Ru (space group No. 194), atomic oxygen adsorbed on the (0001) surface, unreconstructed, with the B step (close-packed, with a triangular microfacet), on the vicinal (01-19) surface with terraces 10.5 Å wide on average, between A and B steps in turn, one O per 8.1 Å of step, with O in the terrace's middle, in an fcc hollow, bonded to 3 Ru of the terrace; DFT (PBEsol); z − z(unrelaxed terrace): 1.34 Å; minimum O-Ru distance: 2.01 Å